DFT results

Compound	System	Method	Remark	Rh 3d5/2 BE (vs. E$_{F}$, one-point calibration to experiment) [eV]	E$_{B}$(Rh 3d5/2) − E$_{B}$(substrate Rh 3d5/2) [eV]
bare Rh(111) surface	surface Rh atom (bonded to 9 Rh, and to N of the adsorbate; 0.1 Å above the adsorbate-free surface's top heavy atom) beside intact adsorbed pyrrole, adsorbed at a surface density of 1.01 × 10¹⁴ per cm²	RPBE ΔSCF on r²SCAN+rVV10 geometries	its lab check passed, but had no case like this	307.09	-0.13